Computed values

Rb2GeCl5Br (No. 107); PBEsol; static dielectric constant 7.3
InAl2N3 (No. 9), with the lattice vectors of GaAl2N3; r²SCAN; static dielectric constant 8.3
Fr2LuAgBr6 (No. 225), +1.5% uniaxial strain parallel to [110]; r²SCAN; static dielectric constant 9.2
Mg3CdTeS3 (No. 160), +0.5% uniaxial strain parallel to [11-20]; r²SCAN; static dielectric constant 7.4
Si3GeN4 (No. 6); PBEsol; static dielectric constant 9.0
MgYScHfO6 (No. 146), (0001) biaxial strain, ε = -1.2%; PBEsol; static dielectric constant 16.1
ScBi2SbS6 (No. 1), under uniaxial strain of +2.4% in the [001] direction, other dimensions fixed; r²SCAN; static dielectric constant 29.3
NaLuPoTe (R3m), 1 + 1 superlattice; PBEsol; static dielectric constant 16.9